[harmonic transition-state theory on rev-vdW-DF2] reaction Ru(CH2CHCHCH2)(PhEt)* → Ru(cyclo[C(CHCH3)CHCHCHCHCH])(CH2CHCHCH2)* + H* on Ru(0001) precovered with 7.5 H per nm², 1.59 nm² cell, PhEt: ethylbenzene (remark: this method missed its lab check on clean surfaces' barriers; may be too fast, as any rise to the separated fragments isn't counted): decadic logarithm of the forward rate coefficient in s⁻¹ at 200 °C = 9.9, decadic logarithm of the forward rate coefficient in s⁻¹ at 300 °C = 10.4, decadic logarithm of the forward rate coefficient in s⁻¹ at 400 °C = 10.7, log10(s_r) at 300 °C, with s_r the reactive sticking coefficient without blocking by the layer = 0.0
[harmonic transition-state theory on optB88-vdW//rev-vdW-DF2] elementary step AlH3Br* + * → AlH3* + Br* on Mo(110) (remark: the same calculation in rev-vdW-DF2 missed its lab check on barriers; a bond is so stretched that an adsorbate may be little more than its pieces; no saddle, as the path falls straight to the products; further bonds break past the saddle): decadic logarithm of the forward rate coefficient in s⁻¹ at 200 °C = 11.7, decadic logarithm of the forward rate coefficient in s⁻¹ at 300 °C = 11.9, decadic logarithm of the forward rate coefficient in s⁻¹ at 400 °C = 12.1